Within DFT-PBE, monoclinic Co1 Cu1 (No. 12) is found to have a V/N of 11.5 Å^3/atom.

A Ge atom occupying a Ni lattice site (Ge<sub>Ni</sub>) in tetragonal lithium nickel dioxide (LiNiO<sub>2</sub>) (No. 141) (25% Ge) was studied in DFT-PBE, where its cell length a equals 4.043 Å, its c-axis lattice parameter equals 8.435 Å, its average bond length at the dopant site (6 nearest neighbors) equals 1.935 Å and its relative variation of the volume per atom equals 3.007 %.

A neutral Nb interstitial in Nb2W2S7Se (P3m1) (36-atom cell, from the pure elements) was studied in DFT (LDA) (remark: doubtful: it includes the strain energy of another functional's geometry), where its E<sub>f</sub> equals 1.21 eV.

A Ge atom occupying a N lattice site (Ge<sub>N</sub>) in monoclinic Al2 Ga2 N1 P3 (No. 5) (1 in 4) was studied in PW91, where its calculated electronic gap between occupied and empty levels equals 0.000 eV.

A neutral Ca monovacancy (V<sub>Ca</sub>) in orthorhombic Ag1 Ca1 (No. 63) (24-atom cell, Ca-rich) was studied in r2SCAN+D3(BJ) (remark: doubtful: it includes the strain energy of another functional's geometry), where its E<sub>f</sub> equals 2.24 eV.

triclinic ordered Sn<sub>0.25</sub>Si<sub>0.5</sub>Ge<sub>0.25</sub>O<sub>2</sub> (No. 2) was studied in MACE-MPA-0 (machine-learned potential), where its Voigt–Reuss–Hill shear modulus equals 145.6 GPa, its VRH Young's modulus equals 361.5 GPa, its ω<sub>max</sub>(Γ) of the simulation cell equals 832.2 cm⁻¹, its mixing energy relative to SnSi<sub>3</sub>O<sub>8</sub> and SnGe<sub>3</sub>O<sub>8</sub> in the C2/m structure equals -4.956 meV per atom, its Hill-averaged Poisson ratio equals 0.241 and its longitudinal sound speed in the polycrystalline material equals 8.835 km/s.

Within DFT-PBEsol, a Ga atom occupying a Ge lattice site (Ga<sub>Ge</sub>) in A15 V<sub>3</sub>Ge (No. 223) (1 in 8) is found to have an average DOS within approximately ±0.4 eV of the Fermi level of 1.299 states/eV per atom.

Al substituting for Sn in MoSnSi (P3212) (1 in 9) was studied in DFT-r2SCAN, where its calculated width of the largest electronic gap close to E<sub>F</sub> equals 0.252 eV and its calculated electronic gap between occupied and empty levels equals 0.000 eV.

A (001) slab of FeB-type titanium monosilicide (No. 62) (5.0 Å film) was studied in DFT-r2SCAN, where its specific surface energy equals 2.53 J m-2.

In the lab, YTiO3 (Pnma) shows an ordered moment of 0.77 μB (powder, for Ti, low temperature, neutron diffraction). Within DFT-HSE06, orthorhombic YTiO<sub>3</sub> is found to have a largest local magnetic moment (spin contribution) of 0.850 μ_B.

A neutral native In interstitial (In<sub>i</sub>) in rhombohedral ordered In<sub>0.5</sub>Ga<sub>0.5</sub>P<sub>0.5</sub>As<sub>0.5</sub> (No. 160) (28-atom cell, from the pure elements) was studied in PET-OMAD-S (machine-learned potential), where its E<sub>f</sub> equals 1.99 eV.

monoclinic As3 Ga2 In4 P3 (No. 8) was studied in DFT-PBEsol, where its V/N equals 24.9 Å^3/atom.